A neutral P-on-N antisite in Mg3NP (Pnma) (40-atom cell, from the pure elements) was studied in LDA (remark: doubtful: it includes the strain energy of another functional's geometry), where its E_f equals 3.4 eV. Neutral Li at an interstitial site (Li_i) in rock-salt lead(II) telluride (32-atom cell, Te-rich) was studied in PET-OMat-S (machine-learned potential), where its E_f equals -0.7 eV. Within PBE+D3, a neutral Zn-on-Mg antisite in MgZn3S2Se2 (P3m1) (32-atom cell, from the pure elements) (remark: doubtful: it includes the strain energy of another functional's geometry) is found to have an E_f of 1.3 eV. A neutral Nb interstitial in TaNbO5 (P21/m) (28-atom cell, from the pure elements) was studied in r²SCAN (remark: doubtful: it includes the strain energy of another functional's geometry), where its E_f equals 1.5 eV. A neutral Zn vacancy (VZn) in PbZnO2 (lead zinc oxide) (P4/nmm) (32-atom cell, from the pure elements) was studied in GGA-PBEsol, where its E_f equals 2.9 eV. A neutral Sb vacancy (VSb) in ordered GaP0.5Sb0.5 (P-4m2) (under +1% of biaxial strain in the (001) plane, 32-atom cell, from the pure elements) was studied in PET-OMAD-S (machine-learned potential), where its E_f equals 2.0 eV. Neutral Cu at an interstitial site (Cu_i) in Cd2HgZn3Te6 (cadmium mercury zinc telluride) (P3m1) (36-atom cell, from the pure elements) was studied in PET-OMat-S (machine-learned potential), where its E_f equals 1.3 eV. Within PET-OMat-S (machine-learned potential), neutral Se on the Te site (SeTe) in ordered CdSe0.5Te0.5 (R3m) (28-atom cell, from the pure elements) is found to have an E_f of -0.4 eV.